{"formula": "NbRb3SeSTe2", "sg": "Cm", "xc": "DFT-r2SCAN", "direction-averaged hole mass mh (harmonic mean) [m_0]": 1.017, "Hill shear modulus [GPa]": 5.39, "Young's modulus (Voigt–Reuss–Hill average) [GPa]": 14.27, "alloy formation enthalpy from the Fmm2 parent compounds Rb3NbSe2Te2 and Rb3NbS2Te2 [meV atom⁻¹]": -0.964, "ν (Hill average)": 0.323, "aggregate compressional wave velocity VP [km s⁻¹]": 2.352}
{"formula": "RuAsO4", "sg": "I4_1md", "case": "N replacing O (next to 2 As and 1 Ru), substitution level 1/16", "xc": "r²SCAN+D3(BJ)-ATM", "ΔE_sub [eV]": 2.55}
{"formula": "molybdenum bismuth fluoride (MoBiF6)", "sg": "R-3", "xc": "DFT-r2SCAN", "maximum site-projected spin moment [Bohr magnetons]": 1.990}
{"formula": "YSc4Pd5 intermetallic", "sg": "P4/mmm", "case": "(110) surface, film thickness 7.0 Å", "xc": "DFT-r2SCAN", "E_vac − EF [eV]": 3.58}